Computed values

| formula | case | method | remark | log10 of the reaction probability per collision (250 °C) |
|---|---|---|---|---|
| bare Ru(0001) surface | reaction RuO4 → RuO3* + O* at a full inhibitor layer of ethanol (bound by EtOH → C2H5O* + ½ H2; 5.7 per nm²), 1.57 nm² cell, gas at 10 Pa | transition-state theory on r2SCAN+rVV10 | not checked against measurements; a higher saddle may lie on the way; from a constrained structure, not a true saddle; the inhibitors move aside, over an unknown barrier; with estimated vibrations | 0.0 |